First-principles data

Compound  Symmetry  Case  Method  Remark  Result
NaLi₃V₄O₁₂  C2  -  PBEsol  doubtful: the cell and its end members may not have kept one structure  energy of mixing from NaVO3 and LiVO3 in the C2/c structure 0.914 meV/atom
In₃P₂As  Imm2  -  PBE  -  energy of formation -0.3 eV per atom
delafossite AgAlO₂ (112̄0) surface  R3̄m  8.6 Å thick layer  PBEsol  -  ionization potential 5.2 eV
CoCu  P-3m1  -  PBE  -  energy of formation 0.1 eV per atom
B₂TaNbO₈  I4̄m2  substitutional Sn on the Ta site, 1 in every 4 substituted  PBE  -  substitution energy 6.9 eV
Ta₂Nb₂C₃ (112̄0) surface  R3m  4.7 Å thick layer  PBEsol  -  mean distance to the nearest neighbour 2.068 Å; distance between the film's outermost nuclei 3.079 Å; shortest distance between two atoms 2.014 Å
BaSrTe₂  P4/mmm  -  r2SCAN+D3(BJ)  -  static permittivity 11
Ir  -  neutral vacancy, 27-atom supercell  PBE  -  mean outward shift of the defect site's first shell of neighbours -0.031 Å; largest shift of a host atom 0.031 Å
Zn₂PI  P3m1  -  HSE06@PBE  -  calculated smallest direct gap 1.771 eV
L10 NiCu  P4/mmm  -  LDA  -  lattice constant a 2.436 Å; lattice constant c 3.504 Å; density 9.764 g/cm³; mean distance to the nearest neighbour 2.436 Å; shortest distance between two atoms 2.436 Å
GaAlAs2  C222  -  PBE  -  lattice constant a 5.750 Å; lattice constant b 17.26 Å; lattice constant c 5.752 Å
MgAl (001) surface  Fd3̄m  4.2 Å thick layer  PET-MAD-S 1.6 (machine-learned potential)  -  surface energy 0.9 J/m²